1. interstitial Pd solute atom in hydrogen-containing amorphous silicon nitride (SiN:H, 20% H), q = +1, midgap Fermi level, mean over the most stable site in each supercell: r2SCAN meta-GGA (remark: not checked against measurements; the glass is a bond-switching model) solution energy (against bulk Pd) 2.19 eV, solution energy (against a free Pd atom) -1.90 eV
2. additional iridium atom in the amorphous La2Si2O7 matrix, q = +1, midgap Fermi level, mean over the most stable site in each supercell: r2SCAN meta-GGA (remark: not checked against measurements; a learned potential made the glass) solution energy (against bulk Ir) 2.97 eV, solution energy (against a free Ir atom) -4.13 eV